With DFT (r2SCAN), we obtain for Y₂ZrNiCu₂Al₃ (Amm2) a shear modulus of 45.9 GPa, a Young's modulus of 120 GPa, a Poisson ratio of 0.30, a density of 5.52 g/cm³, a hydrostatic bulk modulus of 101 GPa and a universal anisotropy index of 1.7. With DFT (r2SCAN), we obtain for Zr6In2H (Fm-3m) a plasma frequency of 2.83 eV, a rms Fermi velocity of 3.87 ×10⁵ m/s and a resistivity times mean free path of 24.5 ×10⁻¹⁶ Ω m². Calculations on C₆H₇ClN₂O₃ (P2₁/c) with r2SCAN+SOC yield a valence spin splitting of 0.00 meV, a valence spin splitting coefficient α of 0.00 eV Å, a conduction spin splitting of 0.00 meV and a conduction spin splitting coefficient α of 0.00 eV Å. With DFT (r2SCAN), we obtain for BaRhZn₂ (Cmcm) a mean Bader basin volume (Ba) of 28.6 Å³, a mean Bader basin volume (Rh) of 23.5 Å³ and a mean Bader basin volume (Zn) of 19.5 Å³. Calculations on KInS₂ (C2/c) with r2SCAN+rVV10 yield a shear modulus of 8.6 GPa, a Young's modulus of 23.4 GPa, a Poisson ratio of 0.37, a density of 3.27 g/cm³, a hydrostatic bulk modulus of 28.3 GPa and a universal anisotropy index of 5.2. With hybrid DFT (HSE06), we obtain for C₁₃H₁₃Cl₂NO (P2₁) a calculated band gap of 4.72 eV. Calculations on NiRuAs₄ (P2/m) with DFT (r2SCAN) yield a formation energy of -0.32 eV per atom. With DFT (r2SCAN), we obtain for Pd₂Au₃Al₂ (C2/m) an elastic constant (C44) of 58.8 GPa, an elastic constant (C55) of 39.1 GPa, an elastic constant (C66) of 54.9 GPa, an elastic constant (C15) of -20.1 GPa, an elastic constant (C25) of 1.2 GPa and an elastic constant (C35) of 13.6 GPa. With r2SCAN+rVV10, we obtain for Ca(NH₂SO₃)₂·4H₂O (C2/c) a field gradient Vzz (Ca) of -1.23 ×10²¹ V/m², a field gradient's asymmetry (Ca) of 0.04, a quadrupole coupling size (Ca) of 1.21 MHz, a highest NQR line (Ca) of 0.259 MHz, a field gradient Vzz (N) of -9.64 ×10²¹ V/m² and a field gradient's asymmetry (N) of 0.44. Calculations on CdSeO₄ (cadmium selenate) (Pmn2₁) with hybrid DFT (HSE06) yield a calculated band gap of 4.22 eV. Calculations on Y5RhAu2 (Pbam) with DFT (r2SCAN) yield a states at the Fermi level of 0.80 per eV per atom. With DFT (r2SCAN), we obtain for Ca₂Pd₄CuSb₃ (P-4m2) a mean Bader charge (Ca) of 1.46 e, a mean Bader charge (Pd) of -0.69 e, a mean Bader charge (Cu) of 0.05 e and a mean Bader charge (Sb) of -0.07 e. Calculations on Mg₂HfRh₄Sn (P4/mmm) with DFT (r2SCAN) yield a nearest neighbours (Hf–Rh) of 2.73 Å, a nearest neighbours (Mg–Rh) of 2.73 Å and a nearest neighbours (Rh–Sn) of 2.73 Å. Calculations on Pt8Ga2Sb (C2/m) with DFT (r2SCAN) yield a mean interband ε2 from 800 to 2500 nm of 42. With r2SCAN+rVV10, we obtain for KAgZnCl₅ (C2/c) an energy above hull of 32 meV/atom, a cohesive energy of 2.87 eV/atom and a density of 3.13 g/cm³. Calculations on Sr₆PdAu₂N (P2₁/c) with DFT (r2SCAN) yield an electrons per atom (filled shells, Pd 4d) of 9.8, a band centre from the Fermi level (filled shells, Pd 4d) of -2.73 eV, an electrons per atom (filled shells, Au 5d) of 9.9, a band centre from the Fermi level (filled shells, Au 5d) of -4.60 eV, an electrons per atom (filled shells, N 2p) of 4.9 and a band centre from the Fermi level (filled shells, N 2p) of -1.90 eV.